Within DD-r²SCANH with spin-orbit coupling, NaLiV2Mo2O12 (space group No. 1) is found to have a calculated energy gap of 3.88 eV.

Ge2Te3 (space group R-3) was studied in HSE06, where its calculated energy gap equals 1.27 eV.